GaSbSe2Te (R3m, no. 160), sheet, 3L | PBE+D3 (remark: doubtful) | work function: 5.4 eV